Simulation summary

## SiO2(101) (α-cristobalite, single SiOH: 4.9 nm⁻²), surface O atom (bonded to Si, and to Hf of the adsorbate; 0.3 Å below the adsorbate-free surface's top heavy atom) beside the adsorbed product of the step O-Hf(C5H5)(NMe2)2* + H2S → O-Hf(C5H5)(NMe2)(SH)* + HNMe2 (earlier: HfCp(NMe2)3 binds at O-H and loses NMe2 as HNMe2), adsorption density 0.61 nm⁻²
HSE06 ΔSCF on r2SCAN+rVV10 geometries results
remark: its lab check passed, but had no case like this; the product may have lower forms
O 1s core-electron binding energy (CEBE) from the adsorbate-free substrate's vacuum level on a scale anchored to one measured line: 536.67 eV
O 1s BE shift from the substrate signal: -1.28 eV